compound  case  method  remark  net areal density of Ru atoms added per cycle at 300 °C [atoms/nm²]
thermal ALD cycle Ru(tmm)(CO)₃ / purge / HCOOH / purge for Ru on Ru(0001)  doses: 10 Pa for 2 s then 100 Pa for 10 s, with 5 s purges, tmm: trimethylenemethane  a mean-field microkinetic model on r²SCAN+rVV10//rev-vdW-DF2 (worse than guessing on published processes)  this model missed its lab check; the model has no sink for the precursor's carbon, so any that stays limits growth; self-limited growth, with solid C favoured  0.79